{"formula": "Gd₂CuO₄ (gadolinium cuprate)", "sg": "I4/mmm", "xc": "r²SCAN", "net spin moment [μ_B/atom]": 0.00}
{"formula": "NiMnSi₂", "sg": "P2₁", "xc": "r²SCAN", "net spin moment [μ_B/atom]": 0.00}
{"formula": "In₄CdAs₄Se", "sg": "R3m", "xc": "r2SCAN+rVV10", "net spin moment [μ_B/atom]": 0.00}
{"formula": "CaB₂C₆", "sg": "P6/mmm", "xc": "r²SCAN", "net spin moment [μ_B/atom]": 0.00}
{"formula": "Rb₂Te₂", "sg": "P-62m", "xc": "r2SCAN+rVV10", "net spin moment [μ_B/atom]": 0.00}
{"formula": "Pt₃Fe", "sg": "P-6m2", "measured": "Pt3Fe (disordered fcc, Fm-3m): saturation moment per atom = 1 μB (disordered by cold working, low temperature)", "xc": "r²SCAN", "net spin moment [μ_B/atom]": 0.96}
{"formula": "AlCdAsSe", "sg": "R3m", "xc": "r²SCAN", "net spin moment [μ_B/atom]": 0.00}
{"formula": "Tl2S", "sg": "P-3m1", "xc": "r²SCAN", "net spin moment [μ_B/atom]": 0.00}
{"formula": "La₂CaSe₄", "sg": "I-42d", "xc": "HSE06", "net spin moment [μ_B/atom]": 0.00}
{"formula": "CuY₂KSe₄", "sg": "Cmcm", "xc": "r²SCAN", "net spin moment [μ_B/atom]": 0.00}
{"formula": "Y₂Ba₉Si₆O₂₄", "sg": "R-3", "xc": "r2SCAN+rVV10", "net spin moment [μ_B/atom]": 0.00}
{"formula": "PtSi₃P₂", "sg": "P1", "xc": "HSE06", "net spin moment [μ_B/atom]": 0.00}
{"formula": "Cr2TiS4", "sg": "C2/m", "xc": "r²SCAN", "remark": "the magnetic order is undecided", "net spin moment [μ_B/atom]": 1.14}
{"formula": "V₃P₄O₁₆", "sg": "P2₁/c", "xc": "r2SCAN+U", "net spin moment [μ_B/atom]": 0.13}
{"formula": "Dy₆LiS₈", "sg": "C2/m", "xc": "r²SCAN", "remark": "4f moments left out", "net spin moment [μ_B/atom]": 0.00}
{"formula": "InSr₂N", "sg": "Cmcm", "xc": "r²SCAN", "net spin moment [μ_B/atom]": 0.00}
{"formula": "Ti5Ga4", "sg": "P63/mcm", "xc": "r²SCAN", "remark": "the magnetic order is undecided", "net spin moment [μ_B/atom]": 0.27}
{"formula": "Sb4As2Se3", "sg": "P-3m1", "xc": "optB86b-vdW", "net spin moment [μ_B/atom]": 0.00}
{"formula": "Y5AsSe4", "sg": "Immm", "xc": "r²SCAN", "net spin moment [μ_B/atom]": 0.00}
{"formula": "Ca₂C₃", "sg": "C2/m", "xc": "r2SCAN+rVV10", "net spin moment [μ_B/atom]": 0.00}
{"formula": "TiHf₃C₄", "sg": "Pm-3m", "xc": "r²SCAN", "net spin moment [μ_B/atom]": 0.00}
{"formula": "PtK₂Te₂", "sg": "Immm", "xc": "r²SCAN", "net spin moment [μ_B/atom]": 0.00}
{"formula": "AuNa₃O₂", "sg": "P4₂/mnm", "xc": "r²SCAN", "net spin moment [μ_B/atom]": 0.00}
{"formula": "Th6Mn23-type Co₂₃Hf₆", "measured": "saturation moment per atom = 0.523 μB (Th6Mn23 type)", "xc": "r²SCAN", "net spin moment [μ_B/atom]": 1.15}